First-principles data

RPBE//r2SCAN+rVV10 gives the etch step *PtF4 + *F → PtF5(g) (the Pt is an adatom, and takes F from the terrace) on Pt(111) + 0.9 F nm⁻² (terrace) (surface unit cell of 1.07 nm²) (remark: not checked against measurements; its electronic state is in doubt; the initial surface has a lower form) a reaction energy (to the adsorbed products, before desorption) of -0.07 eV.
r2SCAN+rVV10//rev-vdW-DF2 gives MoO(NH)Cl3*-to-MoO(HCl)NCl2* conversion on Mo/N-terminated beta-Mo2N(001) (remark: this method puts whole depositions too far uphill) a reaction energy (each species adsorbed separately) of 1.54 eV.
rev-vdW-DF2 predicts that the reaction Ni(dmap)2* → Ni(CH3N(CH3)CHCH(CH3)O)(dmap)* + H* on Si-terminated NiSi2(111) (dmap: 1-dimethylamino-2-propoxide) (remark: this method puts whole depositions too far uphill) has a reaction energy (each species adsorbed separately) of -1.54 eV.
RPBE//rev-vdW-DF2 gives the reaction CCH2CH2C* → CCH2CHC* + H* on Ru(0001) (remark: not checked against measurements) a reaction energy (each species adsorbed separately) of -0.03 eV.
RPBE//rev-vdW-DF2 predicts that the reaction Ir(cyclo[CH2CHCHCHCHCH])(MeCp)* → Ir(MeCp)* + cyclo[CH2CHCHCHCHCH]* on Ir(111) (remark: this method puts whole depositions too far uphill) has a reaction energy (each species adsorbed separately) of -1.55 eV.
optB88-vdW//rev-vdW-DF2 predicts that the elementary step N2H4* + F* → NH2NH* + HF* on Mo(111) (remark: not checked against measurements) has a reaction energy (each species adsorbed separately) of 0.43 eV.
r2SCAN+rVV10//rev-vdW-DF2 gives the surface reaction SiH2SiH2* → 2 SiH2* over the Si-terminated (112) plane of tetragonal MoSi2 (remark: not checked against measurements) a reaction energy (each species adsorbed separately) of -0.28 eV.
RPBE//rev-vdW-DF2 gives the reaction Rh(acac)(CO)* → Rh(acac)* + CO* on Si-terminated MnP-type RhSi(011) (axes b < a < c) (acac: acetylacetonate) (remark: this method puts whole depositions too far uphill) a reaction energy (each species adsorbed separately) of 0.37 eV.
ωB97M-V//r2SCAN+rVV10 gives the reaction O-H* + MoOCl4 → O-MoCl4(OH)* on α-cristobalite SiO2(101) with 4.9 single silanols per nm² (1.63 nm² cell) (remark: not checked against measurements) a reaction energy (from the separated reactants to the adsorbed products) of -0.05 eV.
rev-vdW-DF2//r2SCAN+rVV10 predicts that the etch step (*N)3Si(NH2) + HF(g) + H2O(g) → (*N)2SiF(NH2) + *NH + H2O(g) (HF breaking the Si-N back bond, with H2O as the proton's relay) on non-crystalline Si3N4 with surface concentrations [NH2] = 4.3 nm⁻² and [NH] = 4.3 nm⁻² (at the Si atom initially coordinated to four N atoms at 1.72, 1.75, 1.77 and 1.77 Å, breaking the 1.77 Å bond, 1.16 nm² supercell) (remark: not checked against measurements; its edge-sharing tetrahedra may be unusually reactive; one patch of a glass that a learned potential made; one site of one small amorphous model; the surface is metastable, as it has a lower form) has a reaction energy (from the separated reactants to the separated products) of -1.04 eV, a reaction energy (from the separated reactants to the adsorbed products, before desorption) of -1.45 eV and a desorption energy of the gaseous product of 0.41 eV.
rev-vdW-DF2//r2SCAN+rVV10 predicts that the reaction GeH3* → GeH* + H2(g) (elimination from an adsorbed fragment; the group's H leaves with one of its own H atoms) at the two atoms of one dimer (Ge-GeH3 and Ge-H) on H/Ge(001)-(2×1), H-covered everywhere but the reaction site (surface cell area 2.56 nm²) (remark: not checked against measurements; the surface rearranged as it relaxed) has a reaction energy (to the separated products) of 1.04 eV, a reaction energy (to the adsorbed products, before desorption) of 1.11 eV and a desorption energy of the gaseous product of -0.07 eV.
rev-vdW-DF2//r2SCAN+rVV10 gives the etch step *GaCl2 + *N + HF(g) + HF(g) → *GaCl2-F + *N-H + HF(g) (HF splitting its H-F bond over GaCl2 and N, with a second HF as the proton's relay) on GaN(0001), with three Cl for every four top Ga atoms (surface unit cell of 1.05 nm²) (remark: not checked against measurements; other bonds change too; the polar slab has an unscreened field; the product isn't quite the equation's) a reaction energy (from the separated reactants to the separated products) of 0.79 eV and a reaction energy (from the separated reactants to the adsorbed products, before desorption) of 0.71 eV.
rev-vdW-DF2 predicts that *SiH3SiH2 → *SiH3 + *SiH2 on CoSi(100) (Co/Si-terminated, Si precoverage 12.8 nm⁻²) (1.17 nm² surface supercell) (remark: not checked against measurements) has a reaction energy (each species adsorbed separately) of -0.21 eV.
optB88-vdW//rev-vdW-DF2 gives the reaction CH3C(O)NC* → CH3* + CNCO* on Co(0001) (remark: not checked against measurements) a reaction energy (each species adsorbed separately) of 0.75 eV.
ωB97M-V//r2SCAN+rVV10 with a CCSD(T) cluster correction predicts that the etch step (*Si)SiHF2 → *SiH + SiF2(g) (SiF2 leaving) on Si(111), with one H on each top Si atom (1.15 nm² cell) (remark: r2SCAN+rVV10 missed its lab check on desorption) has a reaction energy (to the separated products) of 1.64 eV and a desorption energy of the gaseous product of 0.13 eV.
optB88-vdW//rev-vdW-DF2 gives the reaction SiF3CH3* → CH3* + SiF3* on W(110) (remark: not checked against measurements) a reaction energy (each species adsorbed separately) of -0.93 eV.